DFT results

| crystal | space group | case | method | result |
|---|---|---|---|---|
| ordered Hf0.5Zr0.5O2 | Cmmm, no. 65 | antimony at the zirconium position (SbZr) | r2SCAN meta-GGA | shortest Sb–O separation, defect charge +1 2.00 Å; magnitude of the Sb displacement from its lattice site for defect charge +1 0.00 Å |
| ordered inverse spinel Zn2SnO4 | P4122, no. 91 | antimony at the tin position (SbSn) | r2SCAN meta-GGA | shortest Sb–O separation, defect charge +1 1.96 Å; magnitude of the Sb displacement from its lattice site for defect charge +1 0.02 Å |
| bromellite (BeO) | - | antimony at the beryllium position (SbBe) | DD-RSH-CAM | shortest Sb–O separation, defect charge -3 2.09 Å; magnitude of the Sb displacement from its lattice site for defect charge -3 0.63 Å; shortest Sb–Be separation, defect charge -5 2.31 Å; magnitude of the Sb displacement from its lattice site for defect charge -5 0.13 Å |